DFT (PBEsol) run on LuLaO2 (R-3m, no. 166), neutral O-site vacancy, 28-site supercell finished: average DOS within approximately ±0.4 eV of the Fermi level = 0.320 states/eV per atom